Sb2Ga2SSe5 [Cm], -1.5% uniaxial strain along [001] / r2SCAN+D3(BJ) / strain energy: 1.209 meV/atom / tension-positive uniaxial stress: -0.994 GPa